DFT results

diamond cubic silicon, Se–Bi defect pair (Se_Si–Bi_Si), charge +1, atom: Bi with 3 Si at 2.63 Å and 1 Se at 3.21 Å, part of the defect
functional: PBEsol ΔSCF on r2SCAN geometries
remark: such values missed their lab check, which had only other elements; one k-point can split like atoms by about 0.3 eV; the frozen core may make Bi's shifts too large
Bi 4f BE shift referenced to the bismuth-on-silicon defect with charge +1: -0.67 eV